Al₄FeMn₃ [No. 123], (110) plane strained biaxially by +3%, remaining dimensions unchanged; DFT-PBEsol; minimum optical phonon frequency ω_min at the Γ point (imaginary modes negative): 110.8 cm-1
Ga₃AlO₄F₄ [No. 156]; HSE06+D3(BJ); calculated min. direct gap: 5.058 eV; hole effective mass (harmonic mean over directions): 2.303 m₀; polycrystalline shear modulus in the Voigt-Reuss-Hill approximation: 71.80 GPa; Hill Young's modulus EH: 189.4 GPa; elastic stiffness coefficient c11: 289.6 GPa; elastic stiffness coefficient c12: 187.7 GPa
GaInB₂N₄ [No. 38]; PET-MAD-S 1.6 (machine-learned potential); V/N: 9.2 Å^3/atom
Ga₆Se₅S [No. 156]; r2SCAN+D3(BJ); V/N: 24.0 Å^3/atom
In₂CdBa₂O₆ [No. 12]; hybrid DFT (HSE06); calculated band gap Eg: 2.53 eV
KZrF5 [Immm]; DFT (r2SCAN); minimum optical phonon frequency ω_min at the Γ point (imaginary modes negative): 30.00 cm-1; mean high-frequency relative permittivity: 1.868; orientationally averaged refractive index in the long-wavelength limit: 1.367
Cu₂Ag₂LaMg [No. 164]; DFT (r2SCAN) (remark: without LO-TO splitting); highest-frequency Γ mode without LO–TO splitting: 218 cm-1
CaBa₃Te₄ [No. 65], ε_biax = +1% in the (001) plane; DFT-PBEsol; strain energy: 1.497 meV/atom; average in-plane normal stress (+ tensile, − compressive): 0.604 GPa
PbTe [P63/mmc]; LC-ωPBE+SOC; calculated min. direct gap: 3.123 eV [experimental value: PbTe (rocksalt, Fm-3m): smallest direct gap 0.32 eV (300 K)]
tetragonal copper nitroprusside (CuFeC₅N₆O), ε_biax = -1.2% in the (001) plane; DSH; calculated band gap Eg: 6.51 eV
Li₅Se [No. 189]; DFT (r2SCAN); DOS within ~0.2 eV of EF: 0.353 states/eV per atom; isotropically averaged Drude plasma energy: 2.791 eV; in-plane Drude plasma frequency: 2.825 eV; ωp ∥ c: 2.721 eV; ρ0λ averaged over transport directions: 24.68 10⁻¹⁶ Ω m²; in-plane ρλ product: 23.80 10⁻¹⁶ Ω m²
Pb₂Ba₂As₂O [No. 139]; hybrid DFT (HSE06); elastic stiffness coefficient c33: 84.17 GPa; elastic stiffness coefficient c44: 20.85 GPa; Poisson's ratio from the Hill-averaged bulk and shear moduli: 0.255; longitudinal acoustic velocity (polycrystalline average): 3.466 km/s; transverse sound velocity vt of the polycrystalline aggregate: 1.986 km/s; Debye temperature derived from elastic moduli: 213.4 K
Sn₇Si [No. 160], ε_biax = +0.75% in the (11-20) plane; MS-PBEl; DOS within ~0.2 eV of EF: 0.062 states/eV per atom
Sn₂CdBeSbAs₃ [No. 8]; r2SCAN+rVV10 (remark: doubtful: it includes the strain energy of another functional's geometry); E_form: -0.15 eV per atom
RhIr₂Fe [No. 119], at a pressure of 6 GPa; DFT-PBEsol; calculated band gap Eg: 0.00 eV
AlCuNiTi [No. 216], ε_biax = +1% in the (001) plane; r2SCAN+rVV10; V/N: 12.9 Å^3/atom